DFT (PBE) gives the hafnium zirconium oxide HfZrO4 (P-4m2, #115) (uniaxially strained by -0.8% along [110]) an average strain perpendicular to the loading direction of 0.172 %.
DFT (PBE) predicts that Zn5CdS4Se2 (P3m1, #156) (uniaxially strained by +1.6% along [1-100]) has an average strain perpendicular to the loading direction of -0.453 %.
DFT (PBEsol) predicts that Ge5Si3 (P3m1) (+2.4% uniaxial strain along [1-100]) has an average strain perpendicular to the loading direction of -0.451 %.
rVV10 predicts that Ge2InSbTe5 (P3m1, #156) (uniaxially strained by +1.5% along [1-100]) has an average strain perpendicular to the loading direction of -0.516 %.
DFT (PBEsol) predicts that the barium nickel sulfide BaNiS2 (P4/nmm, #129) (uniaxially strained by +2% along [110]) has an average strain perpendicular to the loading direction of -0.368 %.
DFT (PBEsol) predicts that the strontium hafnium titanium oxide Sr2HfTiO6 (P4/mmm, #123) (uniaxially strained by +2.4% along [001]) has an average strain perpendicular to the loading direction of -0.450 %.
DFT (PBE) predicts that the indium gallium aluminum phosphide In2GaAlP4 (R3m, #160) (uniaxially strained by +1.2% along [11-20]) has an average strain perpendicular to the loading direction of -0.299 %.
DFT (PBEsol) predicts that In2Ga2As3Sb (R3m) (+1.5% uniaxial strain along [0001]) has an average strain perpendicular to the loading direction of -0.349 %.